Calculations on B4C (Cm) with HSE06 yield a lattice thermal conductivity along a at 300 K by the Boltzmann equation in HSE06 of 168.09 W/(m K), a lattice thermal conductivity along b at 300 K by the Boltzmann equation in HSE06 of 173.60 W/(m K), a lattice thermal conductivity along c at 300 K by the Boltzmann equation in HSE06 of 171.93 W/(m K), a free path beyond which half of the heat is carried at 300 K by the Boltzmann equation in HSE06 of 458.2 nm, a mean lattice thermal conductivity with one isotope of each element at 300 K by the Boltzmann equation in HSE06 of 201.87 W/(m K) and a share of the heat-carrying phonons' scattering that is by four-phonon collisions at 300 K by the Boltzmann equation in HSE06 of 0.9 %. Measurements on B4C (R-3m) find a thermal conductivity of 28 W/(m K) (ceramic, 293 K, dense) and a thermal conductivity of 28 W/(m K) (ceramic, 303 to 373 K).